Ga$_2$IrLi in Fm$\bar{3}$m, No. 225 | DFT (PBEsol) | electronic DOS in a window of about ±0.2 eV centered on the Fermi energy 0.386 states/eV per atom | average band velocity magnitude at E$_F$ 8.160 10⁵ m/s | intraband plasma frequency ω$_p$ (isotropic average) 7.421 eV | (ρλ)_avg over directions 8.082 10⁻¹⁶ Ω m²
AlAuLa in P$\bar{6}$2m, No. 189 | hybrid DFT (HSE06) | electronic DOS in a window of about ±0.2 eV centered on the Fermi energy 0.364 states/eV per atom
Sr2TiNbO6 in I4/m, +3% uniaxial strain along [110] | BLYP | electronic DOS in a window of about ±0.2 eV centered on the Fermi energy 0.227 states/eV per atom
CdScSe$_2$ in R$\bar{3}$m, No. 166 | SCAN | electronic DOS in a window of about ±0.2 eV centered on the Fermi energy 0.650 states/eV per atom | average band velocity magnitude at E$_F$ 3.173 10⁵ m/s
TiAlSi in Cmcm, on the lattice of TiGaSi | DFT (PBEsol) | electronic DOS in a window of about ±0.2 eV centered on the Fermi energy 0.519 states/eV per atom | intraband plasma frequency ω$_p$ (isotropic average) 4.231 eV | (ρλ)_avg over directions 12.99 10⁻¹⁶ Ω m²
LaAgAl6 in P4/mmm | r2SCAN+SOC | electronic DOS in a window of about ±0.2 eV centered on the Fermi energy 0.259 states/eV per atom
Ca$_2$GeSi in Amm2, No. 38 | r2SCAN-L | electronic DOS in a window of about ±0.2 eV centered on the Fermi energy 0.415 states/eV per atom | average band velocity magnitude at E$_F$ 3.521 10⁵ m/s
CoNiSi$_2$Zr in I$\bar{4}$m2, No. 119, -1% uniaxial deformation along [001] | LAK | electronic DOS in a window of about ±0.2 eV centered on the Fermi energy 0.342 states/eV per atom | near-E$_F$ spin polarization 10.12 % | highest spin moment of any atom 1.186 Bohr magnetons
Pd$_3$Ti$_4$W in P4/mmm, No. 123 | r2SCAN+SOC | electronic DOS in a window of about ±0.2 eV centered on the Fermi energy 1.101 states/eV per atom
Mg3Cu3Ge in R-3m | LDA (VWN) | electronic DOS in a window of about ±0.2 eV centered on the Fermi energy 0.335 states/eV per atom
P$_4$W in C2/m, No. 12 | rSCAN | electronic DOS in a window of about ±0.2 eV centered on the Fermi energy 0.285 states/eV per atom
PRhSr in P$\bar{6}$m2, No. 187 | AM05 | electronic DOS in a window of about ±0.2 eV centered on the Fermi energy 0.849 states/eV per atom